(001) CuAu2 surface [#15], 11.4 Å film by LDA → electron work function 5.51 eV
(100) AgCu2Sn surface [#11], 10.0 Å film by PBE → electron work function 4.30 eV
(11-20) FeMnSSe surface [#160], 7.0 Å film by PBEsol (remark: doubtful) → electron work function 4.67 eV
(110) Li surface [#225], 7.6 Å film by LDA → electron work function 3.09 eV; vs expt.: Li (bcc, Im-3m): work function 2.9 eV (polycrystal, field emission)
(100) HfZrNbN3 surface [#11], 11.2 Å film by PBE → electron work function 4.26 eV
Mn2B [I4/mcm], (101) surface, 8.0 Å film by r2SCAN (remark: doubtful) → electron work function 4.54 eV
(001) CdO surface [#225], 7.1 Å film by LDA (remark: doubtful) → electron work function 5.30 eV
(100) ZrGa3 surface [#139], 3.9 Å film by PBEsol → electron work function 3.96 eV
CaNiGeH [P4/nmm], (100) surface, 7.9 Å film by MS2 → electron work function 3.27 eV
β-brass (CuZn) [#221], (110) surface, 14.7 Å film by revPBE+D3(BJ) → electron work function 4.47 eV
La3In, (111)-oriented film, about 9 Å thick by optB88-vdW → electron work function 3.35 eV
(100) FeCoNi surface [#107], 3.7 Å film by PBEsol → electron work function 4.43 eV
Ti, (0001) film, about 9 Å thick, with Ta for the outermost Ti by WC → electron work function 5.00 eV
Ni2Al5 [R-3m], (11-20) surface, 7.0 Å film by revPBE → electron work function 3.95 eV
(0001) ε-Fe surface, 15.4 Å film by PBE (remark: doubtful) → electron work function 5.17 eV; vs expt.: Fe (Im-3m): work function 4.63 eV (approximate, surface-state dependent, photoelectric effect)
Zr, (0001) film, about 13 Å thick, with Nb for the outermost Zr by PBE → electron work function 4.42 eV
(110) L21 NbRu2Al surface, 4.3 Å film by PBEsol → electron work function 4.69 eV
NbWS4 [Cm], sheet, 2 layers by LDA → electron work function 6.18 eV
(10-10) CoNiTe4 surface [#164], 13.3 Å film by LDA → electron work function 5.09 eV
(10-10) PdAuSn2 surface [#164], 3.7 Å film by PBE → electron work function 4.27 eV
(11-20) Mo3CrN4 surface [#187], 4.2 Å film by r2SCAN (remark: doubtful) → electron work function 4.07 eV
HfSn3S4Se2Te2, isolated sheet by PBEsol (remark: doubtful) → electron work function 5.26 eV
(100) Au3CuSn4 surface [#12], 10.8 Å film by PBEsol → electron work function 4.60 eV
ScPt3, (111) film, about 9 Å thick by r2SCAN+rVV10 → electron work function 4.97 eV
(11-20) theta-TaN surface, 10.2 Å film by LDA → electron work function 4.67 eV; vs expt.: TaN (phase not stated): work function 4.3 eV (film, approximate, gate metal)
(11-20) VTaC2 surface [#166], 9.2 Å film by PBE → electron work function 4.13 eV
(10-10) MoN surface [#194], 9.9 Å film by PBE → electron work function 4.76 eV; vs expt.: MoN (phase not stated): work function 5.33 eV (capacitor top electrode material)
(010) ZrTiSi4 surface [#38], 3.6 Å film by PBEsol → electron work function 4.40 eV
(001) CrB-type CaSi surface, 7.7 Å film by RPBE → electron work function 3.36 eV
Ta2C, (10-10)-oriented film, about 11 Å thick by rev-vdW-DF2 → electron work function 3.91 eV
(10-10) NiAs-type SnCu surface [#194], 3.6 Å film by PBE+D3(BJ) → electron work function 4.33 eV
(010) HfTiSi2 surface [#11], 7.3 Å film by LDA → electron work function 4.02 eV